DFT results

Compound	System	Functional	Remark	Infrared intensity (per cell, field normal to the surface) [km/mol]
hydroxylated α-cristobalite SiO2(101) (single silanols, 4.9 OH/nm²)	band of the rock of CH3 bonded to C (mixed with the twist of CH2 bonded to C and Mo; the higher in wavenumber of 2 such; one mode per cell) at the reacting site after the step O-MoCl4* + AlEt3 → O-MoEtCl3* + AlEt2Cl (earlier: MoCl5 binds at O-H and loses Cl as HCl), cell area 1.6 nm²	DFT (PBEsol)	not checked against measurements; another conformer than in r2SCAN+rVV10; the product may have lower forms	0.1